Simulation summary

At the r²SCAN+rVV10 level, the reaction Ga(CH3)2* → GaCH3* + CH3* (decomposition of an adsorbed fragment; the group's CH3 moves to a surface Ga atom that is three or more bonds from its site, and its Ga atom bonds to a surface Sb atom that is two bonds from its site) at two bonded surface atoms (Ga-CH3 and Sb-Ga(CH3)2) on GaSb (110) surface, otherwise clean (1.58 nm² cell) shows a C-Ga distance at the transition state (a bond that the reaction forms) of 2.05 Å, a Ga-Sb distance at the transition state (a bond that the reaction forms) of 4.39 Å, a Ga-C distance at the transition state (a bond that the reaction breaks) of 2.72 Å and a lower bound on the transition state's imaginary frequency of 69 cm-1.